| crystal | symmetry | system | method | theoretical band gap Eg [eV] |
|---|---|---|---|---|
| TaNb₂BiO₁₀ | Cm | P = 8 GPa | r2SCAN0 | 3.59 |
| CsCrTe₂ | R3m | +1% (0001) biaxial strain, out-of-plane dimension fixed | HSE06 | 0.98 |
| ZrSb₂O₆F₂ | P3̄m1 | - | DSH | 5.54 |
| MgPd₃Cu₂ | P3̄m1 | - | HSE06 | 0.00 |
| Mg₃Cd₃S₄Se₂ | P3m1 | - | r2SCAN0 | 3.37 |
| Ni₂Pd₂Au₃In₂ | P1̄ | P1̄ ordered phase, 57% dissimilar pairs | HSEsol+SOC | 0.00 |
| Na₂Hg₂GeSn | P6̄m2 | - | HSE06 | 0.00 |
| ZnHg₂Te₃ | Cmc2₁ | - | r2SCANh | 0.71 |